First-principles data

formula	space group	case	method	remark	result
tetragonal scheelite BiVO₄	-	W_{V} center, site fraction 1/4	mBEEF	-	net spin moment of the cell 1 μB; largest spin moment on one atom 0.487 μB
powellite (CaMoO₄)	-	Er_{Ca} center, site fraction 1/4	DFT (PBEsol)	-	net spin moment of the cell 2.065 μB; largest spin moment on one atom 2.512 μB
MgV4S8	F-43m	Te substituting for S (4-fold site), 1 in 32	r2SCAN meta-GGA	-	net spin moment of the cell 24 μB; largest spin moment on one atom 1.601 μB
SiO₂	#14	B_{Si} center (site 3 of 4), site fraction 1/16	r2SCAN meta-GGA	-	net spin moment of the cell 1 μB; largest spin moment on one atom 0.304 μB
barium rhodium bismuth oxide (Ba₃Rh₂BiO₉)	#164	neutral Vac_{Rh} center, cell size N_atoms = 30	r2SCAN meta-GGA	doubtful: the moment doesn't fit the electron count, so bands are partly filled on this k-mesh	net spin moment of the cell 6.875 μB; largest spin moment on one atom 1.255 μB
GeSi₂	#11	neutral Vac_{Ge} center (next to 2 Ge and 2 Si), cell size N_atoms = 48	DFT (PBEsol)	doubtful	net spin moment of the cell 0.250 μB; largest spin moment on one atom 0.034 μB
Cu2ZnSnS4	I-4	Ir substituting for Sn, 1 in 4	PBEsol+SOC	doubtful: the run may have ended in a false, metastable or unconverged electronic or spin state	net spin moment of the cell 0.293 μB; largest spin moment on one atom 0.102 μB; largest orbital moment on one atom, in size 0.001 μB
manganese zinc nitride (Mn₄ZnN₃)	#194	Cd_{Zn} center, doped with 16.7% cadmium	HISS	-	net spin moment of the cell 96.89 μB; largest spin moment on one atom 4.000 μB